crystal, symmetry, case, theory, remark, result
F at the Σ3 (112)[1-10] symmetric tilt grain boundary in fcc Al, -, one solute atom per 0.78 nm², r2SCAN, not checked against measurements, free-surface segregation energy from a substitutional site in bulk Al (negative if bound) (solute at its most stable site on either fracture surface) -1.99 eV
polar orthorhombic (Pca21) HfO2 with La on 6.25% of the cation sites and F on 3.12% of the anion sites, -, "stress-free, one quasi-random Hf30La2O62F2 cell, uniform polarization reversal through the tetragonal structure", PBEsol, the same calculation in r2SCAN+rVV10 missed its lab check; the tetragonal structure is distorted; real films switch at far lower fields, intrinsic coercive field from the path's steepest slope (forward) 16.0 MV/cm; intrinsic coercive field from the path's steepest slope (backward) 14.3 MV/cm
a-Si3N4 with an areal density of 4.3 per nm² for NH2 and 4.3 per nm² for NH, -, "Mo(CO)6 adsorbed on a full inhibitor layer of butylamine (bound by BuNH2 → C4H11N*; 1.7 per nm²), A = 1.16 nm², P = 10 Pa", transition-state theory on HSE06-D3(BJ)//r²SCAN+rVV10, not checked against measurements; one patch of a glass that a learned potential made; the slab has a lower form; with estimated vibrations, "log10 of the equilibrium fractional coverage by the intact molecule, ignoring reactions (250 °C) -7.2"
aqueous cleavage of the Ge-O bond of GeH2(SiH3)-OH (a cluster model of SiGe) by OH⁻, -, "extra explicit waters: 3, etchant: 1 M, mechanism: associative", LC-ωPBE-D3(BJ)/SMD//B3LYP-D4, this method missed its lab check; the change with temperature is unreliable, "log10 of the Eyring rate per bond in s⁻¹ (80 °C, 1 mol/L of etchant) 4.8"
zinc-blende InP, F-43m, K on In's site, HSE06, a charge may not be stable; not converged with the cell's size, zero phonon line (electron capture at charge 0) 0.72 eV; relaxation energy (electron capture at charge 0) 0.81 eV; mean phonon energy (electron capture at charge 0) 17 meV; lower bound on the Huang Rhys factor (electron capture at charge 0) 47.7; classical barrier to nonradiative capture (electron capture at charge 0) 0.00 eV
gaseous GaHMe2, -, name: hydridodimethylgallium, binary-encounter-Bethe (BEB) theory on Hartree-Fock orbitals with an ωB97M-V threshold, not checked against measurements, peak total electron-impact ionization cross section 9.51 Å²; electron energy at the peak of the ionization cross section 72 eV
a-SiO2 (4.1 OH/nm²), -, "reaction O-H* + SiH3(NiPr2) → O-SiH3* + HNiPr2 (SiH3(NiPr2) = (diisopropylamino)silane), cell footprint 1.45 nm²", r²SCAN+rVV10, not checked against measurements; one patch of a glass that a learned potential made; the reference surface relaxed to a lower form; the slab has a lower form, reaction energy (from the separated reactants to the adsorbed products) -1.14 eV; reaction energy (from the separated reactants to the separated products) -0.70 eV; desorption energy of the gaseous product 0.43 eV
pristine Ir(111), -, "surface Ir atom (bonded to 9 Ir, and to C of the adsorbate; 0.1 Å above the adsorbate-free surface's top heavy atom) beside intact adsorbed CF3, adsorption density 0.98 nm⁻²", RPBE ΔSCF on r²SCAN+rVV10 geometries, "its lab check passed, but had no case like this", "core-level Ir 4f7/2 binding energy (from the Fermi level, calibrated to one measured line) 60.57 eV; core-level Ir 4f7/2 binding-energy shift (relative to the substrate's own line) -0.23 eV"
gas-phase dissociative electron attachment e⁻ + SbH(NHMe)2 → SbH(NHMe)⁻ + NHMe, -, -, PBE0-D3(BJ)//ωB97X-D3(BJ), not checked against measurements, thermochemical threshold energy at 0 K 1.29 eV
Ir(CH2CCH2)(CO)3* → Ir(CO)3* + CH2CCH2* on Si-terminated IrSi(011) (lattice parameters b < a < c), -, -, RPBE//rev-vdW-DF2, this method puts whole depositions too far uphill, reaction energy (each species adsorbed separately) -0.25 eV
amorphous Ga-Zn oxide (Ga:Zn = 1:1), -, "O atom (bonded to 2 Ga and 1 Zn; 3.25 Å from the defect) at interstitial H (charge -1; as a hydroxyl; nearest metals Zn at 2.3 Å, Ga at 2.3 Å, Ga at 2.5 Å, Ga at 3.2 Å and Zn at 3.3 Å)", HSE06 on r²SCAN geometries, "such values missed their lab check; a learned potential made the glass; it may ionize in a larger cell; metals trap two of the electrons, and in HSE06 such forms are almost never as stable as charge +1; includes a lasting rearrangement of the glass", quadrupole coupling C_Q of ¹⁷O 4.84 MHz
amorphous Ta2O5 with 4.7 OH per nm², -, "reaction C3H9OSi* + H2O → C3H10OSi + OH* at a full inhibitor layer of (dimethylamino)trimethylsilane (bound by SiMe3(NMe2) + H* → SiC3H9* + C2H7N; 3.9 per nm²), 1.27 nm² cell", rev-vdW-DF2//r²SCAN+rVV10, r2SCAN+rVV10 missed its lab check on layers' densities and losses; one patch of a glass that a learned potential made; the slab has a lower form, activation barrier (from the adsorbed state) 0.84 eV; transition-state energy (relative to the separated reactants) 0.17 eV; reaction energy (from the separated reactants to the adsorbed products) -0.31 eV; reaction energy (from the separated reactants to the separated products) 0.55 eV; desorption energy of the gaseous product 0.86 eV